First-principles data

Compound	Symmetry	Theory	Magnetization M [Bohr magnetons per atom]
strontium manganese oxide (SrMn2O3)	Cmmm	DFT-PBE	1.2